Simulation summary

crystal; case; functional; remark; initial-state chemical shift of the O 1s binding energy from its mean in the defect-free film [eV]; ΔE_B(O 1s, initial state) with respect to the same site in the defect-free cell [eV]
non-crystalline Ga-Zn oxide of metal composition Ga:Zn = 5:1; "O atom (bonded to 3 Ga; 2.84 Å from the defect) at interstitial H (charge +1; as a hydroxyl; nearest metals Ga at 2.4 Å, Ga at 2.5 Å, Ga at 2.9 Å, Ga at 3.1 Å and Zn at 3.3 Å)"; r2SCAN meta-GGA; "not checked against measurements; a learned potential made the glass; without the cell's charged background, about 0.2 eV higher per unit of positive charge; with the core hole its sign may differ"; 0.73; 0.04